DFT results

Q: What does GGA-PBE give for the (111) face of cubic La3Mg (Pm-3m, No. 221) (5.8 Å film) (remark: doubtful: it includes the strain energy of another functional's geometry)?
A: The surface energy is 0.72 J m-2.

Q: What does MACE-MPA-0 (machine-learned potential) give for the (11-20) surface of WSiC2 (P63mc) (4.7 Å film)?
A: The surface energy is 2.14 J m-2.

Q: What does MACE-MPA-0 (machine-learned potential) give for copper incorporated on the magnesium sublattice (CuMg) (site 1 of 2) in tetragonal ordered MgSn0.5Si0.5N2 (I-4, No. 82) (1 in 8)?
A: The energy of substitution is 3.34 eV.

Q: What does r²SCAN give for an indium substitutional (InSb) in A7 Sb (1 in 32)?
A: The D(E) averaged from about 0.4 eV below to about 0.4 eV above E_F is 0.201 states/eV per atom.

Q: What does HSEsol give for an atomically thin sheet of trigonal TiAsCl (P3m1, No. 156) (3 layers)?
A: The computed minimum direct energy gap is 0.866 eV.

Task: estimate the GGA-PBEsol result for the (11-20) surface of Y2ScInN4 (R3m) (8.4 Å film).
Answer: computed band-gap energy 0.71 eV

Task: estimate the PBE+D3(BJ) result for Nb2Mo2S3Se2Te3 (Pm).
Answer: average distance from Mo to its 6 nearest neighbors 2.597 Å and average distance from Nb to its 6 nearest neighbors 2.569 Å

Task: estimate the HSE06@PBE result for the (11-20) face of rhombohedral PbCdSSe (R3m, No. 160) (4.0 Å film).
Answer: electron affinity (EA) 3.17 eV

Task: estimate the GGA-PBE result for the (11-20) face of trigonal ordered Mg0.5Cd0.25Zn0.25O (P3m1, No. 156) (8.4 Å film).
Answer: surface energy 0.92 J m-2

Q: What does r²SCAN+D3(BJ) give for bismuth incorporated on the sulfur sublattice (BiS) (site 1 of 3) in monoclinic ordered SnS0.75Se1.25 (Pm, No. 6) (1 in 6) (remark: doubtful)?
A: The energy of substitution is 1.75 eV.

Q: What does GGA-PBE give for the (100) face of monoclinic NaAg4Br5 (C2/m, No. 12) (6.0 Å film)?
A: The electron affinity (EA) is 4.66 eV.

Task: estimate the GGA-PBEsol result for the (100) face of monoclinic Pb3CdTe4 (C2/m, No. 12) (14.6 Å film).
Answer: electron affinity (EA) 3.39 eV

Q: What does GGA-PBEsol give for gallium incorporated on the germanium sublattice (GaGe) in rhombohedral GeSb2Te4 (R-3m, No. 166) (1 in 4)?
A: The D(E) averaged from about 0.4 eV below to about 0.4 eV above E_F is 0.473 states/eV per atom.

Task: estimate the GGA-PBEsol result for a thin (001)-oriented layer of AuAl (about 12 Å thick).
Answer: workfunction 4.38 eV

Q: What does GGA-PBE give for a thin (11-20)-oriented layer of ordered Ga0.5Al0.5As (about 10 Å thick ({110} on the underlying cubic axes))?
A: The electron affinity (EA) is 4.30 eV.

Task: estimate the r²SCAN result for the (100) surface of WP (I41md) (6.4 Å film).
Answer: D(E) averaged from about 0.2 eV below to about 0.2 eV above E_F 0.607 states/eV per atom

Task: estimate the GGA-PBEsol result for tetragonal Al2BP3 (I-4m2, No. 119).
Answer: lattice constant a 3.598 Å and cell length c 16.05 Å

Task: estimate the r²SCAN+rVV10 result for trigonal ordered PtS0.6Se1.4 (P3m1, No. 156) (remark: doubtful: it includes the strain energy of another functional's geometry).
Answer: formation energy -0.45 eV atom⁻¹

Task: estimate the PET-OMat-S (machine-learned potential) result for tetragonal ordered TaNSe0.25S0.75 (I4mm, No. 107).
Answer: v_t (polycrystal) 2.874 km/s and Debye temperature (elastic) 404.7 K

Q: What does GGA-PBEsol give for P substituting for N in Zr2CN (R-3m) (1 in 7)?
A: The energy of substitution is 2.73 eV.

Q: What does SevenNet-0 (machine-learned potential) give for tetragonal ordered TiTa0.5Nb0.5Co6 (I4/mmm, No. 139)?
A: The formation energy is -0.25 eV atom⁻¹.

Q: What does r²SCAN give for the (001) face of tetragonal Sr2CuO4 (I4/mmm, No. 139) (18.1 Å film) (remark: doubtful: it includes the strain energy of another functional's geometry)?
A: The surface energy is 0.58 J m-2.

Q: What does r²SCAN give for a neutral oxygen monovacancy (VO) (next to 2 Ir) in tetragonal Ba2IrO4 (I4/mmm, No. 139) (35-atom cell)?
A: The D(E) averaged from about 0.4 eV below to about 0.4 eV above E_F is 0.486 states/eV per atom.

Task: estimate the GGA-PBEsol result for the (001) face of cubic WAl12 (Im-3, No. 204) (11.4 Å film).
Answer: workfunction 3.89 eV